Compound & Space group & System & Functional & Remark & Formation energy per atom [eV per atom] \\
\hline
HfMoNb & P3m1 & - & DFT-HSE06 & doubtful: it includes the strain energy of another functional's geometry & -0.01 \\
Li5Al2 & C2/c & - & AM05 & doubtful: it includes the strain energy of another functional's geometry & -0.07 \\
ZrTi5C4 (zirconium titanium carbide) & P3m1, #156 & - & DFT-r2SCAN & - & -0.84 \\
Ni-Ag-Cu-In compound Ni2AgCuIn2 & P-6m2, #187 & - & r2SCAN+rVV10 & - & 0.11 \\
Ti-Pt compound TiPt7 & I4/mmm, #139 & - & DFT-r2SCAN & - & -0.51 \\
PdPt2BiTe (palladium platinum bismuth telluride) & P21/m, #11 & - & DFT-r2SCAN & - & -0.18 \\
Sc6SiC & P2/m, #10 & - & MACE-MPA-0 (machine-learned potential) & - & -0.18 \\
Ru5Pd2Si2Ge2 & P3m1, #156 & - & DFT-PBEsol & - & -0.22 \\
Co-Sn compound Co7Sn & Fm-3m, #225 & - & DFT-PBEsol & - & 0.14 \\
Fe-Co-Pd compound Fe2Co3Pd2 & C2/m, #12 & - & MACE-MPA-0 (machine-learned potential) & - & 0.05 \\
Hf4InC2Sb & P-6m2 & - & SevenNet-l3i5 (machine-learned potential) & - & -0.80 \\
W2VSnTe8 (tungsten vanadium tin telluride) & P3m1, #156 & - & rMS-RPBEl & doubtful: it includes the strain energy of another functional's geometry & 0.02 \\
Cs2AgAuSe2 (cesium silver gold selenide) & P-6m2, #187 & - & vdW-DF3-opt1 & - & -0.72 \\
Sr2RhPt3Si4 (strontium rhodium platinum silicide) & P-4m2, #115 & - & r2SCAN+rVV10 & - & -0.98 \\
BaRhTeO6 & P312 & - & WC & doubtful: it includes the strain energy of another functional's geometry & -1.51 \\
HfSe2 (hafnium selenide) & Pca21, #29 & - & BLYP & doubtful: it includes the strain energy of another functional's geometry & -1.17 \\
VAg6In & P4/mmm & - & optB88-vdW & not the ground state; doubtful: it includes the strain energy of another functional's geometry & 0.16 \\
SiGe & I-4m2, #119 & - & PET-OMat-S (machine-learned potential) & - & 0.35 \\
Heusler TiPd2Al & - & - & DFT-HSE06 & - & -0.89 \\
Ni-Co compound Ni7Co & R-3m, #166 & - & SevenNet-0 (machine-learned potential) & - & 0.10 \\
Sc-Au compound Sc5Au3 & P4/mmm, #123 & - & DFT-HSE06 & - & -0.60 \\
Fe-Pt-Ni compound Fe2Pt3Ni3 & Cm, #8 & - & PET-OMat-S (machine-learned potential) & - & -0.06 \\
Pd6FeAl2 & Fmmm & - & DFT-PBEsol & - & -0.54 \\
Cd3Al2O6 (cadmium aluminum oxide) & R3m, #160 & - & vdW-DF-cx & doubtful: it includes the strain energy of another functional's geometry & -1.86 \\
Mo-Ni-Ag-Al compound MoNiAg2Al6 & Amm2, #38 & - & DFT-r2SCAN & - & -0.11 \\
Ca3C & Cmme & - & DFT-PBEsol & - & 0.42 \\
Ta-Nb-W-Mo compound Ta3Nb3W4Mo4 & Amm2, #38 & Amm2 order with 67% unlike pairs & SOGGA & doubtful: it includes the strain energy of another functional's geometry & -0.06 \\
GeSn2S4Se2 & C2/m, #12 & - & MS0 & doubtful: it includes the strain energy of another functional's geometry & -0.31 \\
Fe5B2 (iron boride) & Cmmm, #65 & - & DFT-PBEsol & - & -0.24 \\
Rb2InBiI6 (rubidium indium bismuth iodide) & Fm-3m, #225 & - & LAK & doubtful: it includes the strain energy of another functional's geometry & -1.12 \\
LuNiSi2 (lutetium nickel silicide) & Cmcm, #63 & - & DFT (LDA) & doubtful: it includes the strain energy of another functional's geometry & -0.72 \\
Pb3CdS3Se & R3m & - & PET-OMAD-S (machine-learned potential) & - & -0.53 \\